Task: estimate the DFT-r2SCAN result for a GaAu(011) slab (space group No. 62) (remark: on (011), nearest to Ga).
Answer: r²SCAN co-adsorption energy of adjacent CO$_2$ fragments 0.94 eV

Q: What does DFT-r2SCAN give for the (112) surface of CeZn2Al2 (space group I4/mmm) (remark: on (112), C next to Al and Ce, O to Al, Ce and Zn)?
A: The r²SCAN co-adsorption energy of adjacent CO$_2$ fragments is -1.21 eV.